First-principles data

Crystal, Space group, System, Method, Remark, Result, lab value
MgV3Ru4, Im-3m, -, DFT (r2SCAN), -, formation enthalpy -0.30 eV atom⁻¹, -
Nb3AsS3, P63/m, (10-10) surface, r²SCAN+rVV10, -, E_surf 1.12 J m⁻², -
YRhO3, Cmcm, (130) surface, DFT (r2SCAN), -, E_surf 1.50 J m⁻², -
Ag15Ge2P15N32, P1, -, r²SCANh, -, static dielectric constant κ 15.2, -
germanium disulfide, I212121, -, r²SCAN+rVV10, -, shear modulus 18 GPa; E 46 GPa, "GeS2 (amorphous): shear modulus = 8.9 GPa, Young's modulus = 20 GPa"
Cu15Al16S32, P-4, no spin, DFT (r2SCAN), -, formation enthalpy -0.97 eV atom⁻¹, -
GaGeH3CO3, P-31c, -, hybrid DFT (HSE06), -, calculated band gap Eg 5.46 eV, -
Ag2Ga2Te3Se, C2, -, r²SCAN+rVV10, -, formation enthalpy -0.35 eV atom⁻¹, -
Ta2W3Au2, I4/mmm, -, DFT (PBEsol), -, shear modulus 98 GPa; E 261 GPa, -
Zr2Bi, I4/mmm, (112) surface, r²SCAN+rVV10, -, E_surf 1.31 J m⁻², -
Co5Pt4, I4/mmm, -, DFT (r2SCAN), -, bulk elastic modulus 227 GPa, -
CaMgC3, P21/m, -, DD-r²SCANH, -, calculated band gap Eg 1.98 eV, -
TeSe4, Cc, (31-1) surface, r²SCAN+rVV10, may be polar, E_surf 0.22 J m⁻², -
Ti10Hg7N6, R3m, -, DFT (r2SCAN), -, calculated band gap Eg 0.00 eV, -
MgTi3V2Si2O16, C2/m, -, hybrid DFT (HSE06), -, calculated smallest direct gap 3.77 eV, -
EuAg23MgAl7F48, P1, -, DFT (r2SCAN), the magnetic order is undecided, net magnetic moment μ 0.08 Bohr magnetons per atom, -